First-principles data

La3Pd2Cu3 (Cmcm) by r²SCAN → real part of the dielectric function at 633 nm -4.7, imaginary dielectric function ε_2(633 nm) 11
SrMgPd2Ga (I-4m2) by r²SCAN → real part of the dielectric function at 633 nm -13, imaginary dielectric function ε_2(633 nm) 9.6
Al6Ga3Ba2 (P-62m, No. 189) by r²SCAN → real part of the dielectric function at 633 nm 3.5, imaginary dielectric function ε_2(633 nm) 37
NdNiAl (P-62m) by r²SCAN → real part of the dielectric function at 633 nm 1.5, imaginary dielectric function ε_2(633 nm) 23
AlRh4MgSc2 (P4/mmm, No. 123) by r²SCAN → real part of the dielectric function at 633 nm -7.6, imaginary dielectric function ε_2(633 nm) 14
YNiGe2 (Cmcm) by r²SCAN → real part of the dielectric function at 633 nm 1.7, imaginary dielectric function ε_2(633 nm) 16
Nb4AuSnB2 (P-6m2) by r²SCAN → real part of the dielectric function at 633 nm 6.0, imaginary dielectric function ε_2(633 nm) 17
Ga3Sm5 (P4/ncc, No. 130) by r²SCAN → real part of the dielectric function at 633 nm -6.7, imaginary dielectric function ε_2(633 nm) 14
In8Pd6Sc (R-3, No. 148) by r²SCAN → real part of the dielectric function at 633 nm 3.5, imaginary dielectric function ε_2(633 nm) 24
Pd2NiMg (P4/mmm, No. 123) by r²SCAN → real part of the dielectric function at 633 nm -11, imaginary dielectric function ε_2(633 nm) 17
ZrTiSbAs (P-3m1) by r²SCAN → real part of the dielectric function at 633 nm 3.1, imaginary dielectric function ε_2(633 nm) 19
Sn2Cu2ZrSc (P3m1, No. 156) by r²SCAN → real part of the dielectric function at 633 nm 4.8, imaginary dielectric function ε_2(633 nm) 23